(0001) face of beta-Si3N4 bearing 6.0 NH2 and 6.0 NH species per square nanometre, N atom (in C3H12HfN3; bonded to 2 C and Hf) of the adsorbed product of the step N-Hf(NH2)(NEtMe)2* + NH3 → N-Hf(NH2)2(NEtMe)* + HNEtMe (earlier: Hf(NEtMe)4 binds at N-H and loses NEtMe as HNEtMe, then NH3 replaces the grafted group's NEtMe with NH2, releasing HNEtMe), coverage 0.67 per nm²
functional: r²SCAN on r²SCAN+rVV10 geometries
remark: the product may have lower forms
ground-state Bader charge of N: -1.30 e
Bader atomic charge q(N) in the core-hole final state, hole charge counted: -1.20 e
adsorbate's uptake of Bader electrons in response to core ionisation (overstates the charge transfer): 0.16

CH3-functionalized a-SiO2 with 4.1 Si-CH3 sites per nm², N atom (in a molecule with no bond to the surface; bonded to 2 C and Hf; one of 4 alike) of intact adsorbed Hf(NEtMe)4, coverage 0.69 per nm²
functional: r²SCAN on r²SCAN+rVV10 geometries
remark: one small patch, and a learned potential made the glass
ground-state Bader charge of N: -1.30 e
Bader atomic charge q(N) in the core-hole final state, hole charge counted: -1.20 e
adsorbate's uptake of Bader electrons in response to core ionisation (overstates the charge transfer): 0.05
spread of the N 1s initial-state shifts across like atoms (highest minus lowest): 0.19 eV

wurtzite aluminum nitride, Ga–O defect pair (GaAl–ON), charge +1
functional: DFT-r2SCAN
q_Bader(N) averaged over 3 atoms 2.4 Å from the defect center: -2.18 e
q_Bader(Al) averaged over 3 atoms 2.5 Å from the defect center: 2.42 e
Bader charge of one N atom 2.9 Å from the defect center: -2.41 e
Bader charge of one N atom 3.2 Å from the defect center: -2.41 e
q_Bader(N) averaged over 2 atoms 3.7 Å from the defect center: -2.41 e
q_Bader(Al) averaged over 2 atoms 3.7 Å from the defect center: 2.41 e